{"formula": "Na23Sb7S32", "sg": "#5", "xc": "r2SCAN", "volume [Å³ per atom]": 24}
{"formula": "Na7Mg8CdOF23", "sg": "Pm", "case": "(101) surface", "xc": "r2SCAN+rVV10", "remark": "may be polar", "surface energy [J/m²]": 0.9}
{"formula": "Pt2Au3", "sg": "#166", "xc": "r2SCAN", "volume [Å³ per atom]": 17}
{"formula": "CuGe2P3", "sg": "#9", "xc": "r2SCAN", "volume [Å³ per atom]": 19}
{"formula": "CaAl2S4", "sg": "#164", "xc": "r2SCAN+rVV10", "density [g/cm³]": 2.38, "energy above competing phases [meV/atom]": 116, "cohesive energy [eV/atom]": 4.67}
{"formula": "Cu2GaS3", "sg": "Cc", "case": "(31-1) surface", "xc": "r2SCAN", "remark": "on the second side of (31−1), nearest to Ga and S", "barrier to splitting adsorbed H2O in r2SCAN [eV]": 0.55, "transition-state energy for splitting H2O in r2SCAN [eV]": -0.39, "energy of H2O's fragments side by side in r2SCAN [eV]": -0.59}
{"formula": "In2Mo3O12", "sg": "R-3c", "xc": "r2SCAN+rVV10", "electrons' distance to the next band at their edge [eV]": 0.05, "holes' least distance to the next band, among the states near their edge [eV]": 0.00, "hole mass in the lightest direction [mₑ]": 6.85, "hole mass in the heaviest direction [mₑ]": 9.45, "distance from the holes' edge to the other spin's [eV]": 0.00, "holes' distance to the next band at their edge [eV]": 0.07}
{"formula": "Nb3Te2", "sg": "#139", "xc": "r2SCAN+rVV10", "net moment [μB per atom]": 0.0}
{"formula": "NaAlSi2N4", "sg": "#7", "xc": "r2SCAN+rVV10", "shear modulus [GPa]": 112, "Young's modulus [GPa]": 282}
{"formula": "Li2HfCl6", "sg": "#162", "xc": "r2SCAN+rVV10", "density [g/cm³]": 3.54, "energy above competing phases [meV/atom]": 27, "cohesive energy [eV/atom]": 4.13}
{"formula": "MnAlSi62", "sg": "#160", "xc": "r2SCANh", "density [g/cm³]": 2.34, "energy above competing phases [meV/atom]": 56}
{"formula": "Cs2RbCuWSeS4", "sg": "P21/m", "xc": "r2SCAN+rVV10", "shear modulus [GPa]": 6, "Young's modulus [GPa]": 16}
{"formula": "CsLiZn10Al2", "sg": "I4/m", "xc": "r2SCAN+rVV10", "net moment [μB per atom]": 0.0}
{"formula": "CaPoO3", "sg": "#148", "xc": "PBE0", "volume [Å³ per atom]": 16}
{"formula": "ZnInF3", "sg": "#221", "xc": "r2SCAN+rVV10", "energy of formation [eV per atom]": -2.3}
{"formula": "InGaN2", "sg": "#26", "xc": "r2SCAN", "bulk modulus [GPa]": 165}